DFT results

Q: What does r2SCAN give for Co substituting for Ag in delafossite AgAlO2 in R-3m (1 in 7)?
A: The lattice constant a is 2.876 Å, the lattice constant c is 18.21 Å, the mean distance from the doped site to its 2 nearest neighbours is 1.901 Å and the change in volume per atom is -1.156 %.

Task: estimate the r2SCAN+D3(BJ) result for triclinic Ca3Sr7(100) surface in P-1, no. 2 (11.1 Å thick film) (remark: doubtful).
Answer: density of states within about 0.2 eV of the Fermi level 1.366 states/eV per atom

Q: What does HSE06 give for tetragonal BiSr3S4 in I4/mmm, no. 139?
A: The density of states within about 0.4 eV of the Fermi level is 0.124 states/eV per atom.

Q: What does PBEsol give for neutral Ga on the Pt site (next to 2 Ga) in orthorhombic GaPt3Sr4 in Pmm2, no. 25 (32-site supercell, all Δμ = 0 relative to the elemental phases)?
A: The formation energy is 1.06 eV.

Q: What does PET-OMat-S (machine-learned potential) give for trigonal Co2MgLi9O3 in P-3m1, no. 164?
A: The elastic Debye temperature is 466.7 K.

Task: estimate the r2SCAN result for neutral Sc on the Sn site (5-fold site) in tetragonal Sn3Pd4ScBa2 in P-4m2, no. 115 (30-atom simulation cell).
Answer: density of states within about 0.4 eV of the Fermi level 0.603 states/eV per atom

Q: What does PBEsol give for tetragonal CdCuAgSiTe4 in I-4, no. 82?
A: The bulk modulus is 52 GPa.

Q: What does PET-MAD-S 1.6 (machine-learned potential) give for orthorhombic ReNbS2Te2 in Imm2, no. 44 (remark: without LO-TO splitting)?
A: The highest zone-center phonon frequency is 389 cm-1.

Q: What does r2SCAN+rVV10 give for a 2D sheet of monoclinic CoSI in C2/m, no. 12 (thickness of 2 layers)?
A: The mean distance to the nearest neighbour is 2.333 Å, the height between the outermost atoms is 9.213 Å and the mean spacing of the layers is 6.113 Å.

Q: What does r2SCAN+D3(BJ) give for InTe in C2/m?
A: The shear modulus (Hill average) is 12.99 GPa, the Young's modulus (Hill average) is 32.65 GPa and the Poisson's ratio (Hill average) is 0.256.

Q: What does r2SCAN+D3(BJ)-ATM give for orthorhombic BiSc2SbO8(010) surface in Cmmm, no. 65 (3.5 Å thick film)?
A: The electron affinity is 5.24 eV.

Q: What does r2SCAN give for tetragonal WCs2SBr5 in I4mm, no. 107?
A: The lattice constant a is 7.586 Å and the lattice constant c is 10.76 Å.

Task: estimate the SOGGA11 result for monoclinic PtNi2Ru5 in Cm, no. 8 (remark: doubtful: it includes the strain energy of another functional's geometry).
Answer: formation energy 0.13 eV/atom

Task: estimate the HSE06 result for tetragonal CuBaAs(110) surface in I41md, no. 109 (9.4 Å thick film).
Answer: calculated smallest direct gap 1.077 eV

Task: estimate the PBEsol result for the (110) surface of Pt3Cu2 in P4/m (8.6 Å film).
Answer: density of states within about 0.2 eV of the Fermi level 1.021 states/eV per atom

Task: estimate the LDA result for a (100) film of Mn3Ga2Al2 (about 8 Å thick (on the ordered crystal's own axes), with In for the outermost Al).
Answer: net magnetic moment 1.14 μB/atom

Task: estimate the r2SCAN result for a neutral missing N atom (next to 1 Ga and 3 In) in trigonal GaIn2N3 in P31m, no. 157 (36-atom simulation cell) (remark: doubtful).
Answer: extinction coefficient at 193 nm 1.142

Q: What does HSE06 give for the (001) surface of IrPt in I41/amd (7.8 Å film)?
A: The work function is 5.74 eV.

Q: What does HSE06 give for Se on the Te site in tetragonal InLa5Te4 in I4/m, no. 87 (sublattice concentration 1/16)?
A: The density of states within about 0.4 eV of the Fermi level is 0.365 states/eV per atom.

Q: What does PBEsol give for trigonal CrRbS2O8 in P-3, no. 147?
A: The largest spin moment on one atom is 2.499 μB.

Q: What does HSE06 give for tetragonal Pt2CoHf(100) surface in I4/mmm, no. 139 (7.8 Å thick film)?
A: The work function is 4.49 eV.

Task: estimate the LDA result for Pt on the Cu site in cubic Cu3AsS4 in P-43m, no. 215 (sublattice concentration 1/12).
Answer: density of states within about 0.4 eV of the Fermi level 0.368 states/eV per atom

Q: What does vdW-DF-cx give for Bi on the Hg site (site 2 of 2) in tetragonal AlHg2CuS4 in I-4, no. 82 (sublattice concentration 1/10)?
A: The calculated widest gap near the Fermi level is 0.724 eV and the calculated gap between filled and empty levels is 0.000 eV.

Q: What does LDA give for Se on the O site in antiperovskite rubidium auride oxide in Pm-3m, no. 221 (sublattice concentration 1/7)?
A: The calculated widest gap near the Fermi level is 0.466 eV and the calculated gap between filled and empty levels is 0.466 eV.